Computed values

* inverse spinel MgIn2O4 (space group Imma), substitutional Cd on the In site (6-fold site), 1-in-8 replacement: DFT-PBEsol total magnetic moment per cell 1 Bohr magnetons, largest single-site spin moment (m_max) 0.165 Bohr magnetons
* LaRu2In2B (space group P4/mmm), P substituting for B, 1 in 4: r²SCAN+SOC density of electronic states g(E) within roughly 0.4 eV on either side of the Fermi level 0.446 states/eV per atom
* hexagonal V2ZnN (space group P6_3/mmc): BEEF-vdW density of electronic states g(E) within roughly 0.2 eV on either side of the Fermi level 0.704 states/eV per atom
* hexagonal TaWC2 (space group P-6m2), (11-20) face, film thickness 7.4 Å: DFT-r2SCAN work function φ 4.45 eV
* tetragonal Sc5InAl2 (space group I4/mcm), neutral In-on-Sc antisite defect (12-fold site), relative to the pure elements, supercell of 32 atoms: SevenNet-0 (machine-learned potential) ΔE_f 0.11 eV
* tetragonal ordered Cd0.25Hg0.75Te (space group P-4m2), substitutional Zn on the Hg site (site 2 of 2), 1-in-12 replacement: DFT-r2SCAN substitution energy E_sub -0.65 eV
* SrCa4Au2, slab cut parallel to the (001) plane, film thickness ~8 Å, plane indexed on the ordered lattice: DFT-r2SCAN work function φ 2.55 eV
* Sr2SnO4 (space group Cmce), (110) surface, 5.2 Å film: WC specific surface energy 1.17 J/m2
* tetragonal Fe5Co3 (space group I4/mmm), (100) face, film thickness 5.9 Å: HISS (remark: doubtful: the cells may be in different spin or electronic states, so their differences needn't come from the stated change) density of electronic states g(E) within roughly 0.2 eV on either side of the Fermi level 0.186 states/eV per atom, spin polarisation in the vicinity of the Fermi level -3.67 %
* LiTiNO (space group Pmmn), neutral N vacancy, 32-atom cell: DFT-HSE06 calculated largest eigenvalue gap in the neighborhood of the Fermi level 1.424 eV, calculated highest occupied to lowest unoccupied eigenvalue gap 0.000 eV
* tetragonal NbRu2Pt (space group P4/mmm): DFT-r2SCAN density of electronic states g(E) within roughly 0.4 eV on either side of the Fermi level 0.725 states/eV per atom
* MgLa2NbO6 (space group R-3), (11-20) surface, 5.7 Å film: DFT-PBEsol ionization potential (IP) 3.23 eV
* orthorhombic AlIn2Sb3 (space group Imm2): SOGGA (remark: doubtful: it includes the strain energy of another functional's geometry) mixing energy relative to InSb and AlSb in the Cmcm structure 20.50 meV atom⁻¹
* tetragonal SrBe2N2 (space group I4/mcm), (100) face, film thickness 11.2 Å: r²SCAN+rVV10 CBM depth below vacuum 2.79 eV
* orthorhombic Mo3Rh5 (space group Amm2), neutral Rh-site vacancy (site 3 of 3), 32-site supercell: DFT-PBEsol density of electronic states g(E) within roughly 0.4 eV on either side of the Fermi level 0.839 states/eV per atom
* α-Li2O, substitutional Zr on the Li site, 1-in-32 replacement: DFT-HSE06 calculated largest eigenvalue gap in the neighborhood of the Fermi level 4.482 eV, calculated highest occupied to lowest unoccupied eigenvalue gap 0.000 eV; vs experiment: undoped Li2O (Fm-3m): band gap 8.0 eV (single crystal)
* SnGe2C (space group P-6m2), neutral C vacancy, 32-atom cell, from the pure elements: rVV10 (remark: doubtful: it includes the strain energy of another functional's geometry) ΔE_f -1.39 eV
* monoclinic ordered In0.75Ga0.25S (space group Pm), neutral S-site vacancy (site 4 of 4), relative to the pure elements, supercell of 32 atoms: DFT-PBEsol ΔE_f 2.34 eV
* monoclinic MgCd4S3Se2 (space group Cm), substitutional Li on the Cd site (next to 4 Se), 1-in-12 replacement: SevenNet-l3i5 (machine-learned potential) substitution energy E_sub -0.40 eV
* NbFeP (space group Pnma), (010) surface, 3.6 Å film: PET-OMat-S (machine-learned potential) specific surface energy 2.37 J/m2
* rhombohedral LaPtPdIn (space group R3m), (11-20) face, film thickness 9.2 Å: r²SCAN+SOC calculated energy band gap 0.00 eV
* BiIn3S6 (space group P21/m), (010) surface, 7.7 Å film: DFT (LDA) ionization potential (IP) 6.15 eV
* tetragonal V2Rh9Al (space group P4/mmm): DFT-r2SCAN unit-cell edge length a 3.782 Å, c 11.34 Å
* orthorhombic Cu2SnTe3 (space group Imm2), (100) face, film thickness 8.6 Å: TASK work function φ 5.01 eV
* trigonal BeCdSSe (space group P3m1): DFT-HSE06 calculated energy band gap 2.05 eV
* MgCd2S2Se (space group Imm2), (100) surface, 8.3 Å film: MACE-MPA-0 (machine-learned potential) specific surface energy 0.36 J/m2
* monoclinic Mg4Co (space group C2/c), (001) face, film thickness 15.6 Å: HISS calculated energy band gap 0.00 eV
* rhombohedral Rh3S8 (space group R-3), substitutional P on the S site (4-fold site), 1-in-24 replacement: DFT-r2SCAN unit-cell edge length a 8.064 Å, c 9.771 Å, average distance from the dopant site to its 4 nearest neighbors 2.306 Å, ΔV/V (per-atom volumes) -0.292 %
* monoclinic YAgSnTe3 (space group P2_1/m), (001) face, film thickness 9.4 Å: DFT-r2SCAN specific surface energy 0.27 J/m2
* Sn6SiGe3 (space group Imm2): DFT-r2SCAN V/N 29.7 Å³ per atom
* orthorhombic Mn2Co3CuNi2 (space group Fmmm): DFT-PBEsol calculated density 9.142 g/cc, average nearest-neighbor distance 2.447 Å, unit-cell edge length a 6.860 Å, lattice constant b 6.983 Å, c 7.092 Å, mean interatomic distance between cobalt and its 12 nearest neighbouring atoms 2.467 Å
* rhombohedral Y3Sc4N7 (space group R-3m), neutral Y self-interstitial, 42-site supercell: rVV10 calculated largest eigenvalue gap in the neighborhood of the Fermi level 0.244 eV, calculated highest occupied to lowest unoccupied eigenvalue gap 0.000 eV